Calculated properties

formula & space group & functional & remark & result \\
\hline
LaCu2GaSi & P4/nmm, no. 129 & DFT-r2SCAN & - & shear modulus 62.2 GPa; Young's modulus 156 GPa; Poisson ratio 0.25; density 6.87 g/cm³; hydrostatic bulk modulus 104 GPa; universal anisotropy index 0.40 \\
Sc4Co2NiGa & R-3m, no. 166 & DFT-r2SCAN & - & states at the Fermi level 0.39 per eV per atom \\
TbRhGe & Pnma, no. 62 & DFT-r2SCAN & metallic, and in good metals electrons carry most of the heat & bulk over shear modulus 2.22; longitudinal sound speed 4.54 km/s; transverse sound speed 2.41 km/s; mean sound speed 2.69 km/s; Debye temperature 302 K; minimum lattice thermal conductivity 0.74 W/(m K) \\
Na2B2Se7 & C2/c, no. 15 & DFT-r2SCAN & - & field gradient Vzz (Na) -0.32 ×10²¹ V/m²; field gradient's asymmetry (Na) 0.27; quadrupole coupling size (Na) 0.796 MHz; highest NQR line (Na) 0.403 MHz; field gradient Vzz (B) 0.168 ×10²¹ V/m²; field gradient's asymmetry (B) 0.37 \\
TbMg3 & Fm-3m, no. 225 & DFT-r2SCAN & 4f levels left out & theoretical band gap 0.00 eV \\
ordered W0.5Mo0.5Cr & Fm-3m, no. 225 & DFT-r2SCAN & - & mean Bader basin volume (W) 17.3 Å³; mean Bader basin volume (Mo) 15.3 Å³; mean Bader basin volume (Cr) 11.0 Å³ \\
PuCl4F & I4/m & r2SCAN+rVV10 shifted to the HSE06 gap & - & refractive index at long wavelengths 2.03; electronic permittivity 4.13; refractive index at 589 nm 2.27; birefringence at long wavelengths 0.514; birefringence at 589 nm 0.759; onset of direct absorption at 1 per μm 2.31 eV \\
MgGa2S4 & C2/c & DFT-r2SCAN & - & bulk modulus 46 GPa \\
TiTaW14 & Cmmm, no. 65 & DFT-r2SCAN & - & states at Fermi level with spin-orbit coupling 0.34 per eV per atom; cohesive energy with spin-orbit coupling 7.46 eV/atom \\
Na2Pb(CO3)2 & R-3, no. 148 & DFT-r2SCAN & - & formation energy -1.68 eV per atom \\
BaNd2CoO5 & Immm, no. 71 & r2SCAN+U & - & elastic constant (C11) 251 GPa; elastic constant (C12) 60.1 GPa; elastic constant (C13) 98.3 GPa; elastic constant (C22) 239 GPa; elastic constant (C23) 67.9 GPa; elastic constant (C33) 228 GPa \\
TiPN3 & C2/c, no. 15 & DFT-r2SCAN & - & elastic constant (C46) 9.4 GPa \\